Calculated properties

Task: estimate the r²SCAN result for La₂GaSi (P2₁/m).
Answer: average Bader charge of La 1.25 e, average Bader charge of Ga -1.06 e and average Bader charge of Si -1.43 e

Q: What does r²SCAN give for Sc₂Ni₂Zn₃ (C2/m)?
A: The average Bader charge of Sc is 1.54 e, the average Bader charge of Ni is -1.08 e and the average Bader charge of Zn is -0.30 e.

Task: estimate the r²SCAN result for ScZrCo (Cmc2₁).
Answer: average Bader charge of Sc 1.34 e, average Bader charge of Zr 0.68 e and average Bader charge of Co -2.02 e

Q: What does r²SCAN give for Sc₂O₂S (P3̄m1)?
A: The average Bader charge of Sc is 2.03 e, the average Bader charge of O is -1.36 e and the average Bader charge of S is -1.34 e.

Task: estimate the r²SCAN result for NdV2O6(IO3) (Pbcm).
Answer: average Bader charge of Nd 2.37 e, average Bader charge of V 2.30 e, average Bader charge of I 2.75 e and average Bader charge of O -1.08 e

Task: estimate the r²SCAN result for Ag₂Au₉Ga₄ (P3̄m1).
Answer: average Bader charge of Ag 0.24 e, average Bader charge of Au -0.37 e and average Bader charge of Ga 0.72 e

Q: What does r2SCAN+rVV10 give for Cs₅NiAs₂ (Cmcm)?
A: The average Bader charge of Cs is 0.64 e, the average Bader charge of Ni is -0.25 e and the average Bader charge of As is -1.48 e.

Task: estimate the r²SCAN result for MgTiIr₂ (Fm3̄m).
Answer: average Bader charge of Mg 1.62 e, average Bader charge of Ti 1.62 e and average Bader charge of Ir -1.62 e

Task: estimate the r²SCAN result for La₃NbO₇ (C222₁).
Answer: average Bader charge of La 2.15 e, average Bader charge of Nb 2.88 e and average Bader charge of O -1.33 e

Q: What does r²SCAN give for Mg₂Pd₅As (Pbam)?
A: The average Bader charge of Mg is 1.61 e, the average Bader charge of Pd is -0.63 e and the average Bader charge of As is -0.08 e.

Q: What does r²SCAN give for Ni₁₅Al₄Si (P4/mmm)?
A: The average Bader charge of Ni is -0.58 e, the average Bader charge of Al is 2.05 e and the average Bader charge of Si is 0.45 e.

Q: What does r²SCAN give for BaAg₄As₃ (P4/mmm)?
A: The average Bader charge of Ba is 1.33 e, the average Bader charge of Ag is 0.09 e and the average Bader charge of As is -0.56 e.